Simulation summary

When Ni(N,N,N',N'-tetramethylethylenediamine)Cl2* + Al(C2H5)3* → Ni(N,N,N',N'-tetramethylethylenediamine)Cl* + Al(C2H5)3Cl* on Al-terminated Ni2Al3(10-11) (tmeda: tetramethylethylenediamine) is calculated with harmonic transition-state theory on rev-vdW-DF2 (remark: this method missed its lab check on barriers; only an estimate, as no saddle converged; a reactant or product has no intact minimum), the log₁₀(k_−1/s⁻¹), reverse step, per site with θ = 1 for each reacting adsorbate, T = 300 °C is 3.5.
We ran r2SCAN on substitutional Ag on the Ta site in ferroelectric TaLiO3 and found that its nearest-neighbour Ag–O distance, charge state +4 is 1.96 Å, its displacement of Ag from the lattice site in charge state +4 is 0.10 Å, its nearest-neighbour Ag–O distance, charge state 0 is 2.00 Å, its displacement of Ag from the lattice site in charge state 0 is 0.10 Å, its nearest-neighbour Ag–O distance, charge state -1 is 2.01 Å and its displacement of Ag from the lattice site in charge state -1 is 0.07 Å.
When Si on C's site next to interstitial O in 4H-SiC [P63mc] (4H polytype, charge +1, spin 1/2, on the quasi-cubic site of C, about C1 symmetry, nucleus: Si with 1 O at 1.63 Å and 3 Si at 2.12 to 2.28 Å, part of the defect and with the most spin) is calculated with r²SCAN on HSE06 geometries (remark: this charge is never the stable one), the spin density integrated over the atom's Voronoi cell is 0.337 electrons.
When the C-In pair (C_O–In_Hf) in baddeleyite-type HfO2 (charge 0, spin 1/2, on the O site with 3 Hf at a mean 2.08 Å, about C1 symmetry, nucleus: C with 1 O at 1.45 Å, 1 In at 2.10 Å and 1 Hf at 2.24 Å, part of the defect and with the most spin) is calculated with r²SCAN on HSE06 geometries (remark: in a test radical the isotropic part was over 25% off the all-electron value), the isotropic ¹³C hyperfine coupling constant is 174 MHz and the dipolar ¹³C hyperfine coupling constant T (A∥ = a_iso + 2T) is 69.9 MHz.
When C2H5 on η2-CuAl(001) with mixed Al/Cu termination (cell axes ordered b < c < a) is calculated with RPBE//rev-vdW-DF2 (remark: the same calculation in rev-vdW-DF2 missed its lab check), the formation energy relative to CH4(g) and H2(g) is 1.21 eV.
We ran rev-vdW-DF2 on the surface step Rh(CH2CHCH2)(CO)2(ads) → Rh(CH2CHCH2)(CO)(ads) + CO(ads) on Al/Rh-terminated RhAl(110) with a preadsorbed Al(CH3) coverage of 4.0 nm⁻² (supercell area of 1.01 nm²) (remark: this method missed its lab check on clean surfaces' barriers; an adsorbed state may be short-lived) and found that its activation barrier relative to the adsorbed reactant is 0.09 eV.
We ran DLPNO-CCSD(T)/CBS//B3LYP-D4 plus ωB97M-V/SMD solvation on the aqueous cleavage of the Si-P bond of SiF3-PH2 (a cluster model of phosphorus-doped silicon) by F⁻ (3 added explicit waters, c(etchant) = 1 mol/L, along the associative path) (remark: this method missed its lab check; the change with temperature is unreliable) and found that its lg(k/s⁻¹) per bond from Eyring theory at 80 °C and c(etchant) = 1 mol/L is 1.7.
When zinc- and hafnium-codoped wurtzite GaN, with 16.7% and 16.7% of cation sites occupied, respectively ((0001) film biaxially strained by -2%, one Ga32Zn8Hf8N48 SQS, P reversal in 48 f.u., lowest path found, path unconstrained) is calculated with PBEsol (remark: not checked against measurements), the polarisation switching barrier is 98.9 meV per formula unit.
When an added La atom in a-La2Si2O7 (electron chemical potential at midgap) is calculated with PBEsol on r²SCAN geometries (remark: not checked against measurements; a learned potential made the glass), the most stable charge state is 3 e.
We ran r²SCAN ΔSCF on r²SCAN+rVV10 geometries on an N atom (in H3N2; bonded to 2 H and N; accepting an H bond from N, donating an H bond to N) of the adsorbed product of the step NH2* + N2H4 → NHNH2* + NH3 on GaN(10-10) surface with every topmost Ga capped by one NH2 and every topmost N by one H (adsorbate coverage of 1.01 per nm²) (remark: its lab check passed, but had no case like this; the product may have lower forms) and found that its N 1s binding energy (referenced to the vacuum level of the adsorbate-free surface, calibrated to one measured line) is 403.82 eV, its N 1s relative binding energy (substrate line set to zero) is 2.75 eV, its N 1s CLS in the initial-state approximation, relative to the substrate peak is 0.87 eV and its screening component of the substrate-referenced nitrogen 1s binding-energy shift is 1.88 eV.
We ran r²SCAN+rVV10//rev-vdW-DF2 on SiHCl3(ads) → SiCl3(ads) + H(ads) on Si-terminated tetragonal WSi2(112), CO-precovered at 9.6 nm⁻² (supercell area of 1.24 nm²) (remark: the same calculation in rev-vdW-DF2 missed its lab check on clean surfaces' barriers; the surface itself rearranges; the layer rearranges into a lower form than its reference; the layer has a lower arrangement that the search missed; the barrier may be far too high, as the path may not begin at the reactant's lowest pose; the saddle has no imaginary mode on a rigid slab; a structure isn't fully relaxed; counts from the reactant's rearranged layer; the top may be too high, as its layer is in a higher form than the reactant's; the search may have missed a lower arrangement of the layer; may include a further rebuilding of the surface; the layer is metastable; the saddle is mainly another motion than the bond's breaking) and found that its activation barrier relative to the adsorbed reactant is 1.68 eV.
When the Se-Zn pair (Se_Si–Zn_Si) in diamond cubic Si (charge +1, spin 1/2, about Cs symmetry, nucleus: Si with 4 Si at 2.35 to 2.37 Å, 2.35 Å from the atom with the most spin, mean of 2 alike) is calculated with HSE06 (remark: probably depends on the cell's size; the isotropic part lacks core polarization), the isotropic ²⁹Si hyperfine parameter A_iso is -5.43 MHz and the ²⁹Si dipolar hyperfine coupling T (A∥ = a_iso + 2T) is -5.26 MHz.